{"compound": "Hf5CN4", "space_group": "R-3m", "method": "MACE-MPA-0 (machine-learned potential)", "volume [Å³ per atom]": 11.8}
{"compound": "Li2TaO2", "space_group": "P-3m1", "system": "+4.5% shear strain between [010] and [100]", "method": "vdW-DF-cx", "remark": "doubtful", "density of states within about 0.2 eV of the Fermi level [states/eV per atom]": 0.148}
{"compound": "GeSnS2Se2", "system": "sheet, uniaxial strain of -2.4% parallel to the shortest primitive vector", "method": "HSEsol", "electron affinity [eV]": 5.46}
{"compound": "LuSiGeNbO8", "space_group": "I-4m2", "system": "at 4 GPa", "method": "DFT (PBE)", "lattice constant a [Å]": 6.689, "lattice constant c [Å]": 6.096, "density [g/cm³]": 6.047, "mean distance to the nearest neighbour [Å]": 1.766, "shortest distance from Si to its first shell of neighbours [Å]": 1.635, "longest distance from Si to its first shell of neighbours [Å]": 1.635}